Calculated properties

DFT-PBEsol run on Ti2CrMoAl12 [P4/mmm] finished: volume per atom = 15.0 Å³/atom